First-principles data

When Ag at the Σ5 (001) twist grain boundary in bcc Mo (substituting for Mo, 1.01 solute atoms per nm²) is calculated with r2SCAN, the minimum Ag–Mo separation is 2.58 Å, the QTAIM (Bader) atomic charge of the Ag solute is -0.66 e and the dilation normal to the GB plane relative to the clean GB is 0.02 Å.